DFT results

At the DFT-r2SCAN level, CaN (C2/m, No. 12) (remark: may be too low, without LO-TO splitting) shows an upper limit of the phonon spectrum of 1498 1/cm. According to DFT-r2SCAN, BiMg2InO6 (R3, No. 146) has an upper limit of the phonon spectrum of 647 1/cm, a highest longitudinal-optic mode frequency at the Brillouin zone centre of 647 1/cm, a phonon band centre of 356 1/cm, a Θ_D from the first moment of the phonon DOS of 682 K, a largest gap in the vibrational density of states (VDOS) of 43 1/cm and a vibrational energy at 0 K of 66.2 meV atom⁻¹. At the r2SCAN+rVV10 level, LaPdSb (P6_3/mmc, No. 194) (remark: has imaginary modes; may be too low, without LO-TO splitting) shows an upper limit of the phonon spectrum of 201 1/cm. According to DFT-r2SCAN, LaAu (Pnma) has an upper limit of the phonon spectrum of 122 1/cm, a phonon band centre of 78 1/cm, a Θ_D from the first moment of the phonon DOS of 150 K, a largest gap in the vibrational density of states (VDOS) of 0 1/cm, a vibrational energy at 0 K of 14.5 meV atom⁻¹ and a constant-volume specific heat (Cv, 298 K) of 0.147 kJ/(kg K). According to r2SCAN+rVV10, MnOSe (Pnma, No. 62) (remark: may be too low, without LO-TO splitting) has an upper limit of the phonon spectrum of 587 1/cm. According to r2SCAN+rVV10, RbPSe2S (Immm, No. 71) has an upper limit of the phonon spectrum of 538 1/cm, a highest longitudinal-optic mode frequency at the Brillouin zone centre of 538 1/cm, a phonon band centre of 185 1/cm, a Θ_D from the first moment of the phonon DOS of 355 K, a largest gap in the vibrational density of states (VDOS) of 88 1/cm and a vibrational energy at 0 K of 34.5 meV atom⁻¹. At the DFT-r2SCAN level, Ba6Mg7F26 (Immm) shows an upper limit of the phonon spectrum of 583 1/cm, a highest longitudinal-optic mode frequency at the Brillouin zone centre of 583 1/cm, a phonon band centre of 261 1/cm, a Θ_D from the first moment of the phonon DOS of 500 K, a largest gap in the vibrational density of states (VDOS) of 0 1/cm and a vibrational energy at 0 K of 48.5 meV atom⁻¹. According to DFT-r2SCAN, SrCuCrS3 (P2_1/m, No. 11) has an upper limit of the phonon spectrum of 338 1/cm, a highest longitudinal-optic mode frequency at the Brillouin zone centre of 332 1/cm, a phonon band centre of 199 1/cm, a Θ_D from the first moment of the phonon DOS of 382 K, a largest gap in the vibrational density of states (VDOS) of 0 1/cm and a vibrational energy at 0 K of 37.0 meV atom⁻¹. According to r2SCAN+U, MgMn5O8 (I-4m2, No. 119) has an upper limit of the phonon spectrum of 697 1/cm, a highest longitudinal-optic mode frequency at the Brillouin zone centre of 697 1/cm, a phonon band centre of 369 1/cm, a Θ_D from the first moment of the phonon DOS of 708 K, a largest gap in the vibrational density of states (VDOS) of 0 1/cm and a vibrational energy at 0 K of 68.7 meV atom⁻¹. According to r2SCAN+U, AgMnAs2O7 (C2) (remark: has imaginary modes; may be too low, without LO-TO splitting) has an upper limit of the phonon spectrum of 913 1/cm. According to DFT-r2SCAN, Mn4P6N12S (I-43m) has an upper limit of the phonon spectrum of 1164 1/cm, a phonon band centre of 540 1/cm, a Θ_D from the first moment of the phonon DOS of 1036 K, a largest gap in the vibrational density of states (VDOS) of 48 1/cm, a vibrational energy at 0 K of 100.5 meV atom⁻¹ and a constant-volume specific heat (Cv, 298 K) of 0.572 kJ/(kg K). At the DFT-r2SCAN level, Sr3Cu2RuO9 (P-3m1, No. 164) (remark: has imaginary modes; may be too low, without LO-TO splitting) shows an upper limit of the phonon spectrum of 721 1/cm.